Computed values

Q: What does harmonic transition-state theory on r²SCAN+rVV10//rev-vdW-DF2 give for the reaction dmap* → CH3CHCH2N(CH3)CH3* + O* on Al-terminated θ-CuAl2(001) (dmap: 1-dimethylamino-2-propoxide) (remark: the same calculation in rev-vdW-DF2 missed its lab check on barriers; a structure isn't fully relaxed)?
A: The log10 of the forward rate constant in s⁻¹ at 200 °C is 2.4, the log10 of the forward rate constant in s⁻¹ at 300 °C is 4.3, the log10 of the forward rate constant in s⁻¹ at 400 °C is 5.8 and the log10 of the reverse rate constant in s⁻¹ at 300 °C, per site at unit coverages is -6.7.

Q: What does RPBE ΔSCF on r²SCAN+rVV10 geometries give for a surface Mo atom (bonded to H and 10 Mo, and to C of the adsorbate; level with the adsorbate-free surface's top heavy atom; one of 2 alike) beside the adsorbed product of the step Pt(MeCp)Me3 → Pt(MeCp)Me2* + Me* on bare Mo(110) (coverage 0.89 per nm²) (remark: its lab check passed, but had no case like this; the product may have lower forms)?
A: The Mo 3d5/2 core-level binding energy relative to E<sub>F</sub> (calibrated against one experimental peak) is 227.75 eV and the Mo 3d5/2 binding energy shift relative to the substrate peak is -0.14 eV.

Task: estimate the HSE06 result for a Si atom (bonded to 4 O at 1.60 to 1.63 Å; 1.7 Å into the amorphous SiO2 from the Si/SiO2 interface at the channel's lower face) in a stack of HfO2/SiO2 on Si(001) (model 2) (remark: one small model of the interface).
Answer: ground-state IAO charge of Si 1.83 e

Task: estimate the r²SCAN result for HfO<sub>2</sub>:Al (Pca2₁, Al on 12.5% of cation sites, 3.12% of O sites vacant for charge balance), dopants filling adjacent (010) cation planes in turn (polarization flipped uniformly in a stress-free Hf<sub>28</sub>Al<sub>4</sub>O<sub>62</sub> cell, polar layers and nonpolar spacers trading roles) (remark: not checked against measurements; includes an atom's hop to another site).
Answer: energy of the switched state relative to the initial state, with the dopant sites unchanged -0.1 meV per formula unit and P<sub>s</sub> along c (ΔP/2) 50.6 μC/cm2

Q: What does r²SCAN+rVV10 give for the reaction Si-H + H2 → Si-H + H2 of one molecule with one Si-H bond in hydrogenated amorphous silicon (a-Si:H) containing 10% hydrogen (H<sub>12</sub>Si<sub>108</sub> supercell) (at one 1.5 Å bond picked for a low transition state, with the attacked Si bonded to 1 H and 3 Si, and the leaving H to 1 Si, with the molecule beside it, before it reacts) (remark: a learned potential made the glass)?
A: The attacked-Si Bader charge is 0.48 e, the AIM charge on the departing hydrogen atom is -0.62 e, the net atomic charge of the molecule's attacking H from Bader analysis is -0.13 e and the partial charge (Bader) on the transferred H is 0.00 e.

Task: estimate the PBE0-D3(BJ)//ωB97X-D3(BJ) result for the ionizing collision of an electron with a free PtCl₂(CO) molecule producing PtCl(CO) + Cl⁺ + 2e (remark: not checked against measurements).
Answer: thermochemical reaction threshold ΔE(0 K) 15.53 eV

Task: estimate the HSE06-D3//r²SCAN+rVV10 result for atomic O adsorbed on α-cristobalite SiO2(101) with 4.9 Si-H per nm² (coverage of 0.61 × 10¹⁴ cm⁻²) (remark: not checked against measurements; at best metastable, as a reacted form is lower in r2SCAN+rVV10; a bond of the surface opens).
Answer: adsorption energy E<sub>ads</sub> (negative = exothermic) -1.04 eV and E<sub>ad</sub> referenced to 0.5 O<sub>2</sub> 1.67 eV

Task: estimate the PBEsol + Boltzmann transport with a constant mean free path result for TlAuLi<sub>2</sub> [F-43m, no. 216] (cell and coordinates from the r²SCAN meta-GGA) (remark: the same calculation in r2SCAN missed its lab check; the lattice has imaginary phonons at 295 K in one or more functionals).
Answer: 295 K Hall concentration (unsigned, from the mean Hall coefficient) 10.5 ×10²² cm⁻³ and μ<sub>Hall</sub>/ℓ (T = 295 K, MFP ℓ in nm) 0.560 cm²/(V s)

Task: estimate the PBEsol result for sphalerite-type Al<sub>0.67</sub>Sc<sub>0.33</sub>N with 8.33% Be occupancy of the cation sites and 8.33% O occupancy of the anion sites (0 GPa, Al<sub>28</sub>Sc<sub>16</sub>Be<sub>4</sub>N<sub>44</sub>O<sub>4</sub> quasirandom supercell, single configuration) (remark: not checked against measurements).
Answer: energy above the wurtzite phase 103.3 meV per formula unit

Task: estimate the RPBE//rev-vdW-DF2 result for the ligand-elimination step Ru(OH)* + H* → Ru* + H<sub>2</sub>O* on Ru(10-11) (remark: this method puts whole depositions too far uphill).
Answer: reaction energy at infinite separation of the adsorbed species 1.00 eV

Task: estimate the DD-RSH-CAM result for a tantalum interstitial (Ta<sub>i</sub>) in rhombohedral YOF.
Answer: nearest-neighbour Ta–O distance, charge state +5 1.96 Å, nearest-neighbour Ta–O distance, charge state +3 2.18 Å, nearest-neighbour Ta–O distance, charge state +2 2.23 Å and nearest-neighbour Ta–O distance, charge state +1 2.26 Å

Task: estimate the r²SCAN+rVV10 result for tetrakis(dimethylamido)hafnium adsorbed on a full inhibitor layer of butylphosphonic acid (bound by BuPO3H2 + OH* → PC4H10O3* + H2O; 5.6 per nm²) on Cu2O(100) with 5.6 bridging OH per nm² (a model of copper's native oxide) (1.43 nm² cell) (remark: not checked against measurements).
Answer: energy of molecular adsorption, with negative values meaning bound -0.56 eV